1. zinc-blende GaAs (F-43m), O on As's site next to interstitial H, charge +2, Cs symmetry, local vibrational mode: the highest of 5, mainly a stretch of O-H: r2SCAN v = 0 → 1 transition wavenumber in this mode's one-dimensional anharmonic potential 3408 cm^-1, first overtone ν02 (anharmonic) 6606 cm^-1, anharmonic fundamental frequency with H replaced by D 2521 cm^-1, hydrogen-to-deuterium ratio of anharmonic vibrational wavenumbers 1.352, percentage change in wavenumber from harmonic to anharmonic -5.4 %